Calculated properties

We ran PBEsol on rescaled r2SCAN geometries on a neutral Al vacancy in V2AlC [P63/mmc] (removed Al referred to the pure element) (remark: not checked against measurements) and found that its E_f is 2.99 eV.